{"compound": "cubic MgZrPdIn", "space_group": "F-43m, No. 216", "method": "PET-OMat-S (machine-learned potential)", "volume [Å³ per atom]": 19.6}
{"compound": "NdAlSi2", "space_group": "P-3m1", "system": "+1.6% biaxial strain in the (0001) plane", "method": "HISS", "volume [Å³ per atom]": 20.9}
{"compound": "tetragonal Co4Rh5Zn", "space_group": "P4/mmm, No. 123", "system": "+2% [100] uniaxial strain", "method": "GGA-PBEsol", "DOS near EF (about ±0.2 eV) [states/eV per atom]": 1.513, "spin polarisation in the vicinity of the Fermi level [%]": -1.84, "largest local magnetic moment (spin contribution) [μ_B]": 1.632, "strain energy per atom [meV/atom]": 3.575, "applied uniaxial stress (σ > 0 for tension) [GPa]": 4.821}
{"compound": "orthorhombic Ta4IrCu3", "space_group": "Pmmm, No. 47", "system": "+2.25% [010] uniaxial strain", "method": "HISS+SOC", "DOS near EF (about ±0.2 eV) [states/eV per atom]": 0.602, "strain energy per atom [meV/atom]": 2.050, "applied uniaxial stress (σ > 0 for tension) [GPa]": 1.783}